DFT results

BaSrPdGa (space group R3m) was studied in r²SCAN, where its average volume per atom equals 36.7 A^3/atom.
VCoAs (space group P4/nmm) was studied in PET-OMat-S (machine-learned potential), where its average volume per atom equals 13.3 A^3/atom.
Cd₅MgTe₆ (space group C222, #21) was studied in r²SCAN, where its average volume per atom equals 35.0 A^3/atom.
Within r²SCAN, Ga₃HfRh₆Zr₂ (space group Immm, #71) (at 5 gigapascals) is found to have an average volume per atom of 15.1 A^3/atom.
Within PET-OMat-S (machine-learned potential), Al₃AsGaN₃ (space group Pm, #6) (ε_[100] = +0.8%, uniaxial) is found to have an average volume per atom of 13.5 A^3/atom.
Within HSE, HfIr₂Sc (space group C2/m, #12) is found to have an average volume per atom of 16.9 A^3/atom.
CsIrSe₂ (space group R3m, #160) was studied in SevenNet-l3i5 (machine-learned potential), where its average volume per atom equals 26.7 A^3/atom.
Within OFR2, SSc₂Te (space group P6₃/mmc, #194) (-3.6% biaxial strain parallel to (0001)) is found to have an average volume per atom of 19.7 A^3/atom.